First-principles data

Nb₃K₂CsO₉ (space group P3m1) / PET-OMat-S (machine-learned potential) (remark: doubtful: the cell and its end members may not have kept one structure) / energy of mixing from KNbO3 and CsNbO3 in the R3m structure: 15.68 meV/atom